When Rb2NaCoF6 (Immm) is calculated with r²SCAN+U shifted to the HSE06 gap, the onset of direct absorption at 10 per μm is 5.28 eV, the direct absorption at 589 nm is 0.00 per μm and the efficiency of an ideal solar cell 0.5 μm thick by direct absorption is 0.0 %.

We ran r²SCAN+rVV10 on Cs3As2 (C2/c) and found that its field gradient Vzz (As) is 15.7 ×10²¹ V/m², its field gradient's asymmetry (As) is 0.48, its quadrupole coupling size (As) is 118 MHz and its highest NQR line (As) is 61.4 MHz.

When KPt₆AgB₂ (P6/mmm, no. 191) is calculated with r²SCAN, the interband ε2 (3 eV) is 9.4 and the interband ε2 (5 eV) is 5.7.

We ran r²SCAN on SrPd₂Al₅ (Immm, no. 71) and found that its interband ε2 (0.5 eV) is 52, its interband ε2 (0.75 eV) is 40, its interband ε2 (1 eV) is 36, its interband ε2 (1.25 eV) is 29, its interband ε2 (1.5 eV) is 19 and its interband ε2 (2 eV) is 16.

We ran r²SCAN+rVV10 on CsNaAgBr₃ (P2₁/m, no. 11) and found that its energy above hull is 35 meV/atom, its cohesive energy is 2.99 eV/atom and its density is 4.26 g/cm³.

We ran r²SCAN on HfTa₂C₂ (Immm, no. 71) and found that its nearest neighbours (Ta–C) is 2.17 Å and its nearest neighbours (Hf–C) is 2.30 Å.

We ran r²SCAN on Hf₄SiC₂S (P6̄m2, no. 187) and found that its states at the Fermi level per eV per atom of its element (Hf 5d) is 0.50, its states at the Fermi level per eV per atom of its element (Si 3p) is 0.49, its states at the Fermi level per eV per atom of its element (C 2p) is 0.10 and its states at the Fermi level per eV per atom of its element (S 3p) is 0.063.

We ran r²SCAN on HfIrAl (Pnma, no. 62) and found that its absorption of a small sphere in water (400 to 700 nm) is 13 μm²/μm³ and its absorption of a small sphere in water (700 to 1350 nm) is 5.1 μm²/μm³.

When YPdPtAl (P63mc) is calculated with r²SCAN, the shear modulus is 44.5 GPa, the Young's modulus is 119 GPa, the Poisson ratio is 0.34, the density is 9.28 g/cm³, the hydrostatic bulk modulus is 124 GPa and the universal anisotropy index is 0.07.

When Y3RhIr2In3 (P-62m) is calculated with r²SCAN, the elastic constant (C11) is 165 GPa, the elastic constant (C12) is 92.9 GPa, the elastic constant (C13) is 96.7 GPa, the elastic constant (C33) is 138 GPa and the elastic constant (C44) is 49.7 GPa.

When YSc₅Al₄ (P4/mmm, no. 123) is calculated with r²SCAN, the mean Bader charge (Sc) is 1.08 e and the mean Bader charge (Al) is -1.41 e.

When Li₃Ir₂Ga₃ (R3m, no. 160) is calculated with r²SCAN, the reflectance (450 nm) is 54 %, the reflectance (550 nm) is 58 %, the reflectance (633 nm) is 65 % and the reflectance (650 nm) is 67 %.

We ran HSE06 on Cs₂KSnBr₆ (I4/m, no. 87) and found that its theoretical band gap is 0.68 eV.

When NiC2N4H2 (Pnnm) is calculated with r²SCAN, the mean spins with what they induce (Ni) is 2 μB.

We ran r²SCAN on BaPt₆Sb₄ (I4̄2m, no. 121) and found that its quadrupole coupling size (Sb) is 176 MHz and its highest NQR line (Sb) is 49.4 MHz.

When Rb₂NaPuOF₅ (I4mm, no. 107) is calculated with r²SCAN+U, the electrons per atom (filled shells, O 2p) is 4.7, the band centre from the valence band top (filled shells, O 2p) is -1.77 eV, the electrons per atom (filled shells, F 2p) is 5.6 and the band centre from the valence band top (filled shells, F 2p) is -4.05 eV.

We ran r²SCAN+rVV10 on AgIn₂SbTe₂ (Cmc2₁, no. 36) and found that its electron mass (along c) is 0.047 m_e, its electron mass (along b) is 0.098 m_e and its electron mass (along a) is 0.16 m_e.

We ran r²SCAN on Sr₂IrIn₃ (P6₃/mmc, no. 194) and found that its mean interband ε2 from 800 to 2500 nm is 26.

When DyNiC₂ (Amm2, no. 38) is calculated with r²SCAN, the interband ε2 (0.5 eV) is 3.9, the interband ε2 (0.75 eV) is 4.8, the interband ε2 (1 eV) is 5.4, the interband ε2 (1.25 eV) is 6.6, the interband ε2 (1.5 eV) is 10 and the interband ε2 (2 eV) is 17.

When C₁₅H₁₄Cl₂CuN₆O₂ (P1̄, no. 2) is calculated with r²SCAN+rVV10, the volume is 10.5 Å³ per atom.

We ran r²SCAN+rVV10 shifted to the HSE06 gap on C₁₇H₁₅N₅O₂ (P1, no. 1) and found that its refractive index at long wavelengths is 1.88, its electronic permittivity is 3.55, its refractive index at 589 nm is 1.98, its birefringence at long wavelengths is 0.439, its birefringence at 589 nm is 0.535 and its Abbe number is 10.

When Pd₃AuB (Pm3̄m, no. 221) is calculated with r²SCAN, the volume is 14.4 Å³ per atom.

When SrPdNpSe3 (P21/m) is calculated with r²SCAN+rVV10, the field gradient Vzz (Sr) is 2.09 ×10²¹ V/m², the field gradient's asymmetry (Sr) is 0.51, the quadrupole coupling size (Sr) is 15.4 MHz and the highest NQR line (Sr) is 2.52 MHz.

When Ta5B2As (I4/mcm) is calculated with r²SCAN, the quadrupole coupling size (As) is 52.9 MHz and the highest NQR line (As) is 26.5 MHz.

We ran r²SCAN+rVV10 on AuGa4S7 (Pmn21) and found that its magnetic moment is 0.00 μB per atom.

We ran r²SCAN+rVV10 on Ba4Sb2SiS11 (Cmc21) and found that its mean Bader charge (Ba) is 1.52 e, its mean Bader charge (Sb) is 1.23 e, its mean Bader charge (Si) is 2.69 e and its mean Bader charge (S) is -1.02 e.

When Sr3In4Bi4 (Immm) is calculated with r²SCAN+rVV10, the mean Bader basin volume (Sr) is 22.5 Å³, the mean Bader basin volume (In) is 29.9 Å³ and the mean Bader basin volume (Bi) is 44.2 Å³.

We ran r²SCAN on LuOs2Al10 (Cmcm) and found that its mean Bader charge (Lu) is 1.58 e, its mean Bader charge (Os) is -6.46 e and its mean Bader charge (Al) is 1.13 e.

We ran r²SCAN on EuMgPb (Pnma) and found that its volume is 29.1 Å³ per atom.

We ran r²SCAN+rVV10 on C₁₄H₁₀N₂O₄PtS₄ (P1̄, no. 2) and found that its cohesive energy with spin-orbit coupling is 5.09 eV/atom.

We ran r²SCAN on CeFeSi-type GdTiGe and found that its quadrupole coupling size (Ti) is 3.70 MHz, its highest NQR line (Ti) is 0.792 MHz, its field gradient Vzz (Ge) is 2.01 ×10²¹ V/m², its field gradient's asymmetry (Ge) is 0.00, its quadrupole coupling size (Ge) is 9.54 MHz and its highest NQR line (Ge) is 1.59 MHz.

When SrCaRhZn (R3m, no. 160) is calculated with r²SCAN+rVV10, the formation energy is -0.34 eV per atom.